Simulation summary

## formation of IrCl(CO)2* and CO* from IrCl(CO)3* on iridium (111) precovered with NH at an areal density of 5.8 × 10¹⁴ cm⁻², 1.03 nm² cell
harmonic transition-state theory on rev-vdW-DF2 results
remark: this method missed its lab check on clean surfaces' barriers; a bond is so stretched that an adsorbate may be little more than its pieces; the layer rearranges into a higher form than its reference, and a lower one may exist; may be too fast, as any rise to the separated fragments isn't counted
log₁₀ of the forward rate constant kf (s⁻¹) at 200 °C: 8.8
log₁₀ of the forward rate constant kf (s⁻¹) at 300 °C: 9.3
log₁₀ of the forward rate constant kf (s⁻¹) at 400 °C: 9.7

## surface reaction CH2C_ads → CH2_ads + C_ads over Rh(100)
harmonic transition-state theory on r2SCAN+rVV10//rev-vdW-DF2 results
remark: the same calculation in rev-vdW-DF2 missed its lab check on barriers; further bonds break past the saddle
log₁₀ of the forward rate constant kf (s⁻¹) at 200 °C: 2.1
log₁₀ of the forward rate constant kf (s⁻¹) at 300 °C: 4.0
log₁₀ of the forward rate constant kf (s⁻¹) at 400 °C: 5.4
lg(k_rev/s⁻¹) at 300 °C, site-normalised, unit coverages: -0.7

## the reaction Ni(CH2CHCH2)(Cp)* → Ni(CH2CHCH)(Cp)* + H* on Al/Ni-terminated NiAl(110) precovered with 3.0 (Cp) per nm², 1.64 nm² cell
harmonic transition-state theory on rev-vdW-DF2 results
remark: this method missed its lab check on clean surfaces' barriers; the barrier may be too high, as the path starts above the reactants' lowest state; may be too fast, as any rise to the separated fragments isn't counted
log₁₀ of the forward rate constant kf (s⁻¹) at 200 °C: -4.0
log₁₀ of the forward rate constant kf (s⁻¹) at 300 °C: -1.2
log₁₀ of the forward rate constant kf (s⁻¹) at 400 °C: 0.8
log10 of the reactive sticking coefficient at 300 °C, neglecting site blocking by the layer: -14.1

## NbBr5(ads) → NbBr4(ads) + Br(ads) on NbSi2(10-12) (Si termination, I precoverage 5.2 nm⁻²), 1.53 nm² cell
harmonic transition-state theory on RPBE//rev-vdW-DF2 results
remark: an adsorbed state may be short-lived; the saddle has no imaginary mode on a rigid slab; the surface itself rearranges; the layer rearranges into a higher form than its reference, and a lower one may exist; may be too fast, as any rise to the separated fragments isn't counted; the reactant is unbound in this method, so this means little
log₁₀ of the forward rate constant kf (s⁻¹) at 200 °C: -21.0
log₁₀ of the forward rate constant kf (s⁻¹) at 300 °C: -15.5
log₁₀ of the forward rate constant kf (s⁻¹) at 400 °C: -11.7

## Cl loss from adsorbed Si2Cl6 to give SiCl2SiCl3* and Cl* on the Ni/Si termination of NiSi(111) after preadsorption of 1.7 CH2CHCH2/nm², 1.16 nm² cell
harmonic transition-state theory on optB88-vdW//rev-vdW-DF2 results
remark: the same calculation in rev-vdW-DF2 missed its lab check on clean surfaces' barriers; may be too fast, as any rise to the separated fragments isn't counted
log₁₀ of the forward rate constant kf (s⁻¹) at 200 °C: 5.3
log₁₀ of the forward rate constant kf (s⁻¹) at 300 °C: 6.6
log₁₀ of the forward rate constant kf (s⁻¹) at 400 °C: 7.5
log10 of the reactive sticking coefficient at 300 °C, neglecting site blocking by the layer: -3.6

## reaction Ru(CH2CHCH2)2(cod)* + O* → Ru(CH2CHCH2)(CH2CCH2)(cod)* + OH* on Ru(0001) precovered with 7.5 O per nm², 1.59 nm² cell, cod: 1,5-cyclooctadiene
harmonic transition-state theory on rev-vdW-DF2 results
remark: this method missed its lab check on clean surfaces' barriers; may be too fast, as any rise to the separated fragments isn't counted
200 °C forward rate constant per site at unit coverages, log10(k/s⁻¹): -2.4
300 °C forward rate constant per site at unit coverages, log10(k/s⁻¹): 0.2
400 °C forward rate constant per site at unit coverages, log10(k/s⁻¹): 2.1

## Ti(N(CH3)2)4* → Ti(N(CH3)2)3* + N(CH3)2* step on a Ti5Si3(0001) slab with Si/Ti termination
harmonic transition-state theory on rev-vdW-DF2 results
remark: this method missed its lab check on barriers; the program warned about an electronic state
log₁₀ of the forward rate constant kf (s⁻¹) at 200 °C: 6.0
log₁₀ of the forward rate constant kf (s⁻¹) at 300 °C: 7.0
log₁₀ of the forward rate constant kf (s⁻¹) at 400 °C: 7.7
lg(k_rev/s⁻¹) at 300 °C, site-normalised, unit coverages: -4.2
log10 of the reactive sticking coefficient at 300 °C: 0.0

## the reaction SiH3CH3* → CH3* + SiH3* on Si-terminated MnP-type RhSi(011) (axes b < a < c) precovered with 12.6 Si per nm², 1.58 nm² cell
harmonic transition-state theory on rev-vdW-DF2 results
remark: this method missed its lab check on clean surfaces' barriers; the search may have missed a lower arrangement of the layer
log₁₀ of the forward rate constant kf (s⁻¹) at 200 °C: -5.1
log₁₀ of the forward rate constant kf (s⁻¹) at 300 °C: -2.3
log₁₀ of the forward rate constant kf (s⁻¹) at 400 °C: -0.3
lg(k_rev/s⁻¹) at 300 °C, site-normalised, unit coverages: -8.9
log10 of the reactive sticking coefficient at 300 °C: -14.3

## decomposition of surface-bound CH2CHCH2 to surface-bound CH2CHCH and hydrogen adatom on Pt(111)
harmonic transition-state theory on r2SCAN+rVV10//rev-vdW-DF2 results
remark: the same calculation in rev-vdW-DF2 missed its lab check on barriers
log₁₀ of the forward rate constant kf (s⁻¹) at 200 °C: 6.2
log₁₀ of the forward rate constant kf (s⁻¹) at 300 °C: 7.4
log₁₀ of the forward rate constant kf (s⁻¹) at 400 °C: 8.3
lg(k_rev/s⁻¹) at 300 °C, site-normalised, unit coverages: 6.3

## reaction CH3C* → CH2C* + H* on Al-terminated D023-ZrAl3(110)
harmonic transition-state theory on RPBE//rev-vdW-DF2 results
log₁₀ of the forward rate constant kf (s⁻¹) at 200 °C: 5.3
log₁₀ of the forward rate constant kf (s⁻¹) at 300 °C: 6.5
log₁₀ of the forward rate constant kf (s⁻¹) at 400 °C: 7.4
lg(k_rev/s⁻¹) at 300 °C, site-normalised, unit coverages: 7.5

## the reaction MoF6* → MoF5* + F* on Mo(110) precovered with 14.3 Al per nm², 1.12 nm² cell
harmonic transition-state theory on RPBE//rev-vdW-DF2 results
remark: an adsorbed state may be short-lived; the saddle is mainly another motion than the bond's breaking; may be too fast, as any rise to the separated fragments isn't counted
log₁₀ of the forward rate constant kf (s⁻¹) at 200 °C: 9.1
log₁₀ of the forward rate constant kf (s⁻¹) at 300 °C: 9.6
log₁₀ of the forward rate constant kf (s⁻¹) at 400 °C: 9.9

## the reaction Mo(NH)(PF3)4* → Mo(PF3)4* + NH* on Mo/N-terminated β-Mo2N(001)
harmonic transition-state theory on optB88-vdW//rev-vdW-DF2 results
remark: the same calculation in rev-vdW-DF2 missed its lab check on barriers; a bond is so stretched that an adsorbate may be little more than its pieces; further bonds break past the saddle
log₁₀ of the forward rate constant kf (s⁻¹) at 200 °C: 8.7
log₁₀ of the forward rate constant kf (s⁻¹) at 300 °C: 9.5
log₁₀ of the forward rate constant kf (s⁻¹) at 400 °C: 10.1

## the reaction Al(N(CH3)2)2Cl* → Al(N(CH3)2)2* + Cl* on Al/Cu-terminated η2-CuAl(001) (axes b < c < a)
harmonic transition-state theory on optB88-vdW//rev-vdW-DF2 results
remark: the same calculation in rev-vdW-DF2 missed its lab check on barriers
log₁₀ of the forward rate constant kf (s⁻¹) at 200 °C: 2.4
log₁₀ of the forward rate constant kf (s⁻¹) at 300 °C: 4.2
log₁₀ of the forward rate constant kf (s⁻¹) at 400 °C: 5.6
lg(k_rev/s⁻¹) at 300 °C, site-normalised, unit coverages: 5.6
log10 of the reactive sticking coefficient at 300 °C: 0.0

## reaction Al(C2H5)3Cl* + NiCl* → Al(C2H5)2Cl* + Ni(C2H5)Cl* on the Al-terminated Ni2Al3(10-11) surface
harmonic transition-state theory on optB88-vdW//rev-vdW-DF2 results
remark: the same calculation in rev-vdW-DF2 missed its lab check on barriers
200 °C forward rate constant per site at unit coverages, log10(k/s⁻¹): 0.3
300 °C forward rate constant per site at unit coverages, log10(k/s⁻¹): 2.3
400 °C forward rate constant per site at unit coverages, log10(k/s⁻¹): 3.8
lg(k_rev/s⁻¹) at 300 °C, site-normalised, unit coverages: -1.5

## *Hf(NH)I2 + *H → *Hf(NH)I + *HI on the mixed Hf/N-terminated HfN(100) surface
harmonic transition-state theory on r2SCAN+rVV10//rev-vdW-DF2 results
remark: the same calculation in rev-vdW-DF2 missed its lab check on barriers; a lower minimum lies just before the saddle; the saddle is mainly another motion than the bond's breaking; a reactant or product has no intact minimum
200 °C forward rate constant per site at unit coverages, log10(k/s⁻¹): -22.4
300 °C forward rate constant per site at unit coverages, log10(k/s⁻¹): -16.1
400 °C forward rate constant per site at unit coverages, log10(k/s⁻¹): -11.6

## decomposition of surface-bound CH3C(CH2)(CH3)NH2 to surface-bound CH3C(CH)(CH3)NH2 and hydrogen adatom on W(110)
harmonic transition-state theory on optB88-vdW//rev-vdW-DF2 results
remark: the same calculation in rev-vdW-DF2 missed its lab check on barriers
log₁₀ of the forward rate constant kf (s⁻¹) at 200 °C: 8.4
log₁₀ of the forward rate constant kf (s⁻¹) at 300 °C: 9.2
log₁₀ of the forward rate constant kf (s⁻¹) at 400 °C: 9.9
lg(k_rev/s⁻¹) at 300 °C, site-normalised, unit coverages: 2.5